Computed values

Compound & Space group & Case & Method & Remark & Result \\
\hline
amorphous In-Ga-Zn oxide (In:Ga:Zn = 3:1:1) & - & H atom (neighbours Zn at 1.68 Å (which has 3 O), In at 1.94 Å (5 O); nearest O at 2.19 and 2.50 Å) at interstitial H (charge -1; as H on metal; nearest metals Zn at 1.7 Å, In at 1.9 Å, Zn at 2.5 Å, Ga at 3.0 Å and In at 3.1 Å) & DFT (r2SCAN) & such values missed their lab check, which had only other elements; a learned potential made the glass; usually not the lowest form at this charge; the sign means little, as η is near 1 & ²H NMR quadrupolar coupling parameter C_Q 0.036 MHz; electric field gradient asymmetry parameter 0.99 \\
parallel-plate capacitor of wurtzite-type Al$_{0.67}$Sc$_{0.33}$N(0001) with both Al(111) plates grounded & - & 8 cation planes thick, ordered alloy with zigzag chains of the rarer cation, fcc Al strained to fit the film, abrupt single-domain model, with 1/3 F added for each outermost cation at its top interface, polarized toward the top interface, planes counted from the interface that the polarization points away from & r2SCAN+rVV10 & not checked against measurements; an electrode reconstructed & cation–anion polar displacement along the film normal in cation plane 7 0.49 Å; cation–anion polar displacement along the film normal in cation plane 8 0.53 Å \\
HfZrO$_{4}$ & No. 7 & H interstitial defect paired with Al substituting for Zr, ordered alloy, lowest-energy configuration for each charge state & hybrid DFT (HSE06) & not checked against measurements & charge-state transition level (0/2-) referenced to the VBM 4.41 eV; pressure derivative of the (0/-2) level position above the valence-band maximum 8 meV/GPa; pressure coefficient of the energy separation from the (0/-2) level up to the CBM 3 meV/GPa \\
a 5-layer stack of WS2 in AbA CaC AbA BaB AcA stacking & - & sites lettered from the bottom, anions in capitals & rev-vdW-DF2 with spin-orbit coupling & not checked against measurements & VBM at Γ relative to the vacuum level above -5.426 eV; layer 1 contribution to the VBM (layers counted from the bottom) 4 %; layer 2 contribution to the VBM (layers counted from the bottom) 17 %; layer 3 contribution to the VBM (layers counted from the bottom) 35 %; layer 4 contribution to the VBM (layers counted from the bottom) 33 %; layer 5 contribution to the VBM (layers counted from the bottom) 10 % \\
a-HfO$_{2}$ with OH coverage of 6.7 nm⁻² & - & surface Hf atom (bonded to 6 O, and to N of the adsorbate; 3.3 Å below the adsorbate-free surface's top heavy atom) beside intact adsorbed NF3, surface coverage 0.84 nm⁻² & r2SCAN+rVV10 & one small patch, and a learned potential made the glass & smallest bonded Hf–O distance 1.97 Å; Hf-O bond length (max) 2.24 Å; Hf–N bond length to the adsorbate 2.74 Å \\
Ca + Ta system (two neutral atoms in free space) & - & lowest potential curve found, separated-atom asymptote set to zero & scalar-relativistic MP2 & not checked against measurements; lacks spin-orbit coupling, which matters here & interaction potential at an internuclear distance of 1.6 Å 10.54 eV; interaction potential at an internuclear distance of 1.8 Å 4.562 eV; interaction potential at an internuclear distance of 2 Å 1.969 eV; interaction potential at an internuclear distance of 2.4 Å 0.265 eV \\
quartz (SiO$_{2}$) & No. 154 & Tc substituting for Si, lowest-energy configuration for each charge state & DD-r2SCAN & the spin is unsure; not checked against measurements & acceptor ionization energy (0/1-) 6.05 eV; pressure derivative of the (0/-1) level position above the valence-band maximum 135 meV/GPa; pressure coefficient of the energy separation from the (0/-1) level up to the CBM -6 meV/GPa \\
a 3-layer stack of WSe2 in AbA CaC AbA stacking & - & sites lettered from the bottom, anions in capitals, doped by two symmetric gates, carriers at 300 K, atoms held fixed & DFT-LDA & not checked against measurements; rough if the carriers fill a light pocket & Fermi level measured upward from the valence band edge for a 2D hole concentration of 3×10¹³ cm⁻² -71 meV; Fermi level measured upward from the valence band edge for a 2D hole concentration of 1×10¹³ cm⁻² -12 meV; Fermi level measured upward from the valence band edge for a 2D hole concentration of 0.3×10¹³ cm⁻² 29 meV; electron chemical potential referenced to the conduction band minimum (CBM) at n$_{2D}$ = 0.3×10¹³ cm⁻² -63 meV; electron chemical potential referenced to the conduction band minimum (CBM) at n$_{2D}$ = 1×10¹³ cm⁻² -29 meV; electron chemical potential referenced to the conduction band minimum (CBM) at n$_{2D}$ = 3×10¹³ cm⁻² 7 meV \\
aqueous conversion of [In(C2H7NO)(H2O)4]³⁺ (octahedral, singlet, ligand bound by 1 alcohol OH and 1 amine N, protonated at coordinated alcohol O) to [In(C2H8NO)(OH)(H2O)4]³⁺ (octahedral, singlet, ligand bound by 1 alcohol OH, protonated at amine N and coordinated alcohol O) & - & balanced by liquid water; ligand, in any protonation state: ethanolamine & LC-ωPBE-D3(BJ)/SMD//B3LYP-D4 with no outer waters & not checked against measurements & standard Gibbs energy change at 25 °C 8.8 kJ/mol \\
reaction Al(Me-amd)(CH3)2* → Al(Me-amd)(CH3)* + CH3* on Al-terminated θ-CuAl2(001) & - & Me-amd: N,N'-dimethylacetamidinate & harmonic transition-state theory on RPBE//rev-vdW-DF2 & no saddle, as the path falls straight to the products & log10 k$_{f}$(200 °C) in s⁻¹ 6.4; log10 k$_{f}$(300 °C) in s⁻¹ 7.3; log10 k$_{f}$(400 °C) in s⁻¹ 7.9; log₁₀(k_−1/s⁻¹), reverse step, per site with θ = 1 for each reacting adsorbate, T = 300 °C 3.7; log₁₀ of the surface reaction probability per collision from the gas phase at 300 °C -14.7 \\
Si dangling bond (three O back bonds) near the SiO$_{2}$/Si(001) interface (model 2) & - & 2.6 Å into the amorphous SiO2 from interface 1, total charge 0, reaction: Si• + H2O → Si-OH + H & r2SCAN + harmonic transition-state theory & one path at one site in one model; only H's modes are counted; no tunnelling; not checked against measurements & forward H/D kinetic isotope effect at 125 °C 5.2; forward H/D kinetic isotope effect at 400 °C 2.8; reverse H/D kinetic isotope effect at 125 °C 0.8; reverse H/D kinetic isotope effect at 400 °C 1.1 \\
elementary reaction SiF* → F* + Si* on the Si-terminated (011) surface of IrSi in the b < a < c axis setting & - & - & harmonic transition-state theory on RPBE//rev-vdW-DF2 & - & log10 k$_{f}$(200 °C) in s⁻¹ 4.2; log10 k$_{f}$(300 °C) in s⁻¹ 5.7; log10 k$_{f}$(400 °C) in s⁻¹ 6.7; log₁₀(k_−1/s⁻¹), reverse step, per site with θ = 1 for each reacting adsorbate, T = 300 °C 4.4 \\
AlH$_{2}$(N(CH$_{3}$)$_{2}$)(a) → AlH(N(CH$_{3}$)$_{2}$)(a) + H(a) on Al$_{3}$Ta (110) with Al termination & - & - & rev-vdW-DF2 & this method missed its lab check; the top lies below the separated reactants or products & transition-state energy relative to the adsorbed reactant 0.49 eV; transition-state level on the energy profile, with the gas-phase reactant as zero -1.97 eV \\
W(CH$_{3}$)$_{4}$* dissociation into W(CH$_{3}$)$_{3}$* and CH$_{3}$* on W(110) & - & - & optB88-vdW//rev-vdW-DF2 & the same calculation in rev-vdW-DF2 missed its lab check & transition-state energy relative to the adsorbed reactant 0.06 eV \\
Al(Me-amd)(CH$_{3}$)* → Al(Me-amd)* + CH$_{3}$* on the Al/Ni-terminated NiAl(110) surface & - & Me-amd: N,N'-dimethylacetamidinate & rev-vdW-DF2 & - & breaking Al-C bond distance at the TS 3.12 Å; magnitude of the imaginary vibrational wavenumber at the saddle point, slab kept rigid 28 cm^-1; net charge on the adsorbate at the saddle point (Bader partitioning) 0.23 e; zero-point energy correction to the forward activation energy -0.04 eV \\
deprotonation of [Y(OH)$_{3}$(H$_{2}$O)$_{4}$] in water to give [Y(OH)$_{4}$(H$_{2}$O)$_{2}$]⁻, H$_{2}$O and H⁺ & - & - & ωB97M-V/SMD//B3LYP-D4 with no outer waters and a literature proton hydration energy & this method missed its lab check; the method's mean absolute error on like measurements is 4.1 log units & acid dissociation constant (pKa) at 25 °C 11.5; Δ$_{r}$G⦵(25 °C) 65.5 kJ/mol \\
gas-phase reaction [Mo(OiPr)4]2 → 2 Mo(OiPr)4 & - & - & a collision-limit estimate on r2SCAN-D4//PBE0-D3(BJ) & not checked against measurements; a ground state's spin is unsure & upper-limit estimate of log10(k$_{∞}$ / s⁻¹) at T = 200 °C 3.8; upper-limit estimate of log10(k$_{∞}$ / s⁻¹) at T = 300 °C 7.1; upper-limit estimate of log10(k$_{∞}$ / s⁻¹) at T = 400 °C 9.4 \\
the aqueous cleavage of the Si-O bond of SiF3-OSi(OH)3 (a cluster model of SiO2) by HF2⁻ & - & 3 further explicit waters, etchant at 1 mol/L, associative path & ωB97M-V/C-PCM//B3LYP-D4 & this method missed its lab check; the change with temperature is unreliable & log10 of the pseudo-first-order Eyring rate constant per bond in s⁻¹ at 80 °C and 1 mol/L etchant 9.2 \\
gas-phase dissociative electron attachment e⁻ + PH2Me → PHMe + H⁻ & - & - & CCSD(T)//ωB97X-D3(BJ) & not checked against measurements & thermochemical threshold at 0 K 2.70 eV \\
Si(100)-(2×1) with two Cl per dimer, one on each dimer atom & - & Ge2H6 adsorbed, 1.18 nm² surface unit cell & r2SCAN+rVV10 & not checked against measurements & energy change on adsorption of the intact molecule (negative if bound) -0.24 eV \\
surface reaction CH$_{3}$CH$_{2}$CH$_{2}$C(ads) → CH$_{3}$CH$_{2}$CHC(ads) + H(ads) on C49-TiSi$_{2}$(021) with Si termination (lattice parameters a < c < b) & - & - & rev-vdW-DF2 & not checked against measurements & surface reaction energy ΔE, each adsorbate in its own cell 0.28 eV \\
polar orthorhombic (Pca21) ZrO2 with Y on 6.25% of the cation sites and Nb on 6.25% of the cation sites & - & (001) film at 0% biaxial strain, one quasi-random Zr28Y2Nb2O64 cell, single domain, axis 1 the long one and 3 along the polarization as counted from fluorite & r2SCAN+rVV10 & not checked against measurements & C$_{44}$ 85 GPa; C$_{55}$ 85 GPa; C$_{66}$ 121 GPa \\
a-InGaZnO$_{4}$ cooled at a rate of 270 × 10¹² K/s & - & O atom (bonded to 1 Ga and 2 Zn; 3.53 Å from the defect) at an O vacancy holding one H (charge -1; as H on metal; the missing O was bonded to 1 In, 1 Ga and 2 Zn; nearest metals Ga at 1.9 Å, In at 2.2 Å, Zn at 2.2 Å, Zn at 2.7 Å and Zn at 3.6 Å) & DFT (r2SCAN) & such values missed their lab check; a learned potential made the glass; it may ionize in a larger cell; metals trap two of the electrons, and in HSE06 such forms are almost never as stable as charge +1 & ¹⁷O NMR quadrupolar coupling parameter C_Q 4.99 MHz; electric field gradient asymmetry parameter 0.74 \\
gas-phase dissociative electron attachment e⁻ + La(OMe)2 → La(OMe) + OCH3⁻ & - & - & PBE0-D3(BJ)//ωB97X-D3(BJ) & not checked against measurements & thermochemical threshold at 0 K 3.16 eV \\